First-principles data

We ran DFT (PBE) on a (110)-oriented surface of dilithium metasilicate (Li2SiO3) in #36 (9.2 Å thin film) (remark: doubtful: it includes the strain energy of another functional's geometry) and found that its surface energy per unit area is 1.5 J/m^2. When a neutral sulfur vacancy defect in manganous sulfide (MnS) in #36 (32-atom supercell) is calculated with DFT (PBE), the net spin magnetic moment per cell is 0.000 Bohr magnetons and the largest on-site spin moment is 3.997 Bohr magnetons.